Computed values

We ran r2SCAN on Sr2Pt4AgAs3 (space group P-4m2) and found that its average interband dielectric loss factor ε″ over the 800–2500 nm band is 18.
When Zr2IrSi2 (space group C2/m) is calculated with r2SCAN, the average interband dielectric loss factor ε″ over the 800–2500 nm band is 25.
We ran r2SCAN on tetragonal AlIr5Zr2B2 (space group P4/mbm) and found that its average interband dielectric loss factor ε″ over the 800–2500 nm band is 18.
When orthorhombic Rh2Ca2As (space group Fdd2) is calculated with r2SCAN, the average interband dielectric loss factor ε″ over the 800–2500 nm band is 29.